Simulation summary

Cu2GaScS4 (I-42m), on the lattice of Cu2GaAlS4 by DFT-PBEsol (remark: doubtful) → low-frequency dielectric constant 11.9
CaAuO2 (C2/m) by DFT-PBEsol → low-frequency dielectric constant 18.0
ZnN6 (C2), +3% uniaxial strain along [100] by DFT-PBEsol → low-frequency dielectric constant 5.1
K₄SiGeP₄ (I222), uniaxial strain ∥ [001]: +2%, transverse dimensions constant by DFT-PBEsol → low-frequency dielectric constant 10.9
cubic zinc sulfide, +6.75% [110]/[001] shear strain by DFT-PBEsol → low-frequency dielectric constant 9.1; vs measured: unstrained ZnS (sphalerite, F-43m): static permittivity 8.3 (mineral)
InAl₄P₃As₂ (R3m), external pressure of 1.5 GPa by DFT (r2SCAN) → low-frequency dielectric constant 10.2
B3 magnesium selenide by r²SCAN+D3(BJ) → low-frequency dielectric constant 6.6
LaSeF (lanthanum fluoride selenide) (P-6m2) by DFT (LDA) (remark: doubtful) → low-frequency dielectric constant 16.6
K₂Po (potassium polonide) (I4/mmm) by DFT-PBEsol → low-frequency dielectric constant 6.4
Ba₃SeO₆ (R-3) by DFT-PBEsol → low-frequency dielectric constant 19.4
Ga₃AlPAs₃ (Pmm2), +1.5% biaxial strain in (001), no Poisson relaxation by DFT-PBEsol (remark: doubtful) → low-frequency dielectric constant 14.6
Cs2K2CdP2 (R-3m) by DFT-PBEsol (remark: doubtful) → low-frequency dielectric constant 8.7
BiTlF₆ (R-3), biaxially strained by +2.4% in the (10-10) plane by DFT-PBEsol → low-frequency dielectric constant 9.5
BiGaO₃ (Cm) by DFT-PBEsol → low-frequency dielectric constant 51.9
Na₂LaScSeS₃ (Pm), biaxially strained by +1% in the (010) plane by DFT (r2SCAN) → low-frequency dielectric constant 18.0
CsKSb₂O₄ (C2) by DFT (r2SCAN) → low-frequency dielectric constant 8.6
Na₃TeF (Pm-3m), uniaxial strain ∥ [111]: +3.6% by DFT-PBEsol → low-frequency dielectric constant 11.5
SrCO₃ (strontium carbonate) (P2₁/m) by DFT (r2SCAN) → low-frequency dielectric constant 7.3; vs measured: SrCO3 (phase not stated): static permittivity 8.85 (291 K, at 0.2 MHz)
CaPbCdO₂ICl (Cm) by DFT-PBEsol → low-frequency dielectric constant 13.3
ZnTiN₂ (zinc titanium nitride) (P3m1) by DFT-PBEsol → low-frequency dielectric constant 135.8
SrO₂ (strontium peroxide) (Cmcm), biaxially strained by -1% in the (001) plane by DFT-PBEsol → low-frequency dielectric constant 6.9
CaIn₂PbBr₆ (R3), uniaxial strain ∥ [0001]: +1.5% by DFT-PBEsol → low-frequency dielectric constant 14.3
CsH₂N (Cm), biaxially strained by -1% in the (100) plane by DFT (r2SCAN) → low-frequency dielectric constant 13.8
ordered Li₀.₅Na₀.₅Cl (I-42d) by DFT (r2SCAN) → low-frequency dielectric constant 4.1
ZrTiS4Br4 (C2) by r²SCAN+D3(BJ)-ATM (remark: doubtful) → low-frequency dielectric constant 7.4
BaMgBiF (P4/nmm) by DFT-PBEsol (remark: doubtful) → low-frequency dielectric constant 17.4
MgCdZn₂O₄ (I-4m2) by DFT-PBEsol → low-frequency dielectric constant 41.5
SrPbF₆ (strontium hexafluoroplumbate) (P312) by DFT (r2SCAN) → low-frequency dielectric constant 6.4
LiBC₄N₄ (lithium tetracyanoborate) (P-43m) by DFT-PBEsol → low-frequency dielectric constant 2.8
CsRbNa₂Cd₂O₄ (Cm) by DFT (r2SCAN) → low-frequency dielectric constant 12.2
Sc2O3 (C2/m) by DFT-PBEsol → low-frequency dielectric constant 20.2; vs measured: Sc2O3 (bixbyite, Ia-3): static permittivity 14
CaSbO₂Cl (P2₁/m), +2% biaxial strain in (001), no Poisson relaxation by DFT (r2SCAN) → low-frequency dielectric constant 16.3